{"compound": "MgZn4Se4Te", "space_group": "Imm2", "method": "HSE12", "computed minimum direct band gap [eV]": 2.464}
{"compound": "Hf2Nb2Ta3TiC8", "space_group": "P1", "method": "DFT (LDA)", "DOS within ~0.4 eV of EF [states/eV per atom]": 0.309}
{"compound": "In3Al2P4As", "space_group": "C2", "system": "(100) surface, 4.5 Å film", "method": "DFT-r2SCAN", "computed E_gap [eV]": 1.1}
{"compound": "La3AlS6 (lanthanum aluminum sulfide)", "space_group": "R3", "method": "DFT-PBEsol", "G_VRH [GPa]": 20.17, "E_Hill [GPa]": 54.40, "formation energy referenced to the R-3c phases of La2S3 and Al2S3 [meV atom⁻¹]": 62.75, "νH": 0.349, "longitudinal wave velocity of the polycrystalline aggregate [km/s]": 4.504, "aggregate shear-wave velocity VS [km/s]": 2.170}
{"compound": "Rb3NiF7 (rubidium nickel fluoride)", "space_group": "P4/mbm", "system": "V_Rb (q = 0) (10-fold site), 44 atoms per supercell", "method": "DFT-PBEsol", "net spin magnetisation per cell [Bohr magnetons]": 1, "maximum local spin moment [Bohr magnetons]": 0.237}
{"compound": "K2NiO2", "space_group": "I4/mmm", "system": "(110) surface, 5.5 Å film", "method": "HISS", "remark": "doubtful: it includes the strain energy of another functional's geometry", "E_surf [J m⁻²]": 0.2}
{"compound": "YRh2GaSi (yttrium rhodium gallium silicide)", "space_group": "P4/nmm", "system": "(100) facet, 8.1 Å thick layer", "method": "r²SCAN+SOC", "workfunction [eV]": 4.1}
{"compound": "LaAu4Ga3 intermetallic", "space_group": "P4/mmm", "system": "Cd_Ga (5-fold site), 1 out of 12", "method": "DFT-r2SCAN", "DOS within ~0.4 eV of EF [states/eV per atom]": 0.414}
{"compound": "Mg7Y3Ru", "space_group": "P63/mmc", "system": "La substituting for Y, 1 in 12", "method": "DFT-r2SCAN", "unit-cell parameter a [angstrom]": 10.24, "length of lattice vector c [angstrom]": 6.064, "average distance from the impurity site to the 2 nearest atoms [angstrom]": 2.719, "change in average atomic volume [%]": 0.742}
{"compound": "Au2Ag3 intermetallic", "space_group": "C2/m", "system": "(001) facet, 13.6 Å thick layer", "method": "MS1", "remark": "doubtful: it includes the strain energy of another functional's geometry", "E_surf [J m⁻²]": 1.0}
{"compound": "Ca2ZnGa6 intermetallic", "space_group": "C2/m", "method": "MACE-MPA-0 (machine-learned potential)", "K0 [GPa]": 43}
{"compound": "SrB2C2(100) slab", "space_group": "P4/mbm", "system": "8.1 Å thick layer", "method": "DFT-r2SCAN", "mean nearest-neighbour distance [angstrom]": 1.721, "film thickness (nucleus to nucleus) [angstrom]": 7.039, "smallest interatomic separation [angstrom]": 1.421}